Computed values

Formula; Symmetry; Case; Functional; Remark; Result
zinc telluride (ZnTe); -; Zr dopant on a Zn site; r2SCAN+rVV10 with HSE06 band edges; "spin-orbit coupling matters here, and is left out; less sure for a partly filled d or f shell"; "trap level E_t − E_v (+2/+1) 0.70 eV; trap depth E_c − E_t (+2/+1) 1.62 eV; trap level E_t − E_v (+1/0) 1.33 eV; trap depth E_c − E_t (+1/0) 1.00 eV; trap level E_t − E_v (0/-1) 1.99 eV; trap depth E_c − E_t (0/-1) 0.34 eV"
gallium arsenide (GaAs); -; Re dopant on a Ga site, overall spin moment 1 μB when the defect charge is +1, 0 μB when it is 0; r²SCAN; this method missed its lab check; "trap level E_t − E_v (+1/0) 0.14 eV; trap depth E_c − E_t (+1/0) 0.82 eV"
PZT 50/50 (Pb2ZrTiO6); R3m, no. 160; La dopant on a Pb site, lattice site of multiplicity 3 and Wyckoff letter a, bonded to 9 O, bond lengths averaging 2.77 Å; DD-RSH-CAM; "less sure for a partly filled d or f shell; a lower state may be missing; this method missed its lab check"; "trap level E_t − E_v (+1/0) 3.28 eV; trap depth E_c − E_t (+1/0) 1.11 eV"
rutile germanium dioxide; P42/mnm, no. 136; interstitial Zn; DD-RSH-CAM; "a lower state may be missing; the host's gap may be too wide; this method missed its lab check"; "trap level E_t − E_v (+2/+1) 5.11 eV; trap depth E_c − E_t (+2/+1) 0.12 eV"
bixbyite indium oxide; -; interstitial Na; HSE06 + a hydrogenic model with r2SCAN's band mass; "a lower state may be missing; the host's gap may be too narrow; this method missed its lab check"; "trap level E_t − E_v (+1/0) 2.58 eV; trap depth E_c − E_t (+1/0) 0.03 eV"
wurtzite GaN; P63mc; Sc on Ga's site next to a vacancy of Ga, net spin 2 μB at charge +1 and 3 μB at charge 0; HSE; "may be a broken-symmetry spin state; the spin is unsure; the pair isn't bound at some charges"; "trap level E_t − E_v (+1/0) 0.56 eV; trap depth E_c − E_t (+1/0) 2.65 eV"
Dy2O3; Ia-3; B on O's site; G₀W₀@r2SCAN + r2SCAN relaxation energies; "the host's gap may be too narrow; not converged with the cell's size; not checked against measurements; 4f levels left out"; trap level E_t − E_v (0/-1) 4.56 eV
ordered Hf0.5Zr0.5O2; Pc, no. 7; Al dopant on a Hf site paired with interstitial H, atomically ordered alloy, global-minimum geometry for each charge state q; r²SCAN; not checked against measurements; "trap level E_t − E_v (0/-2) 3.57 eV; pressure derivative of the (0/-2) level position above the valence-band maximum 8 meV/GPa; pressure coefficient of the energy separation from the (0/-2) level up to the CBM 5 meV/GPa"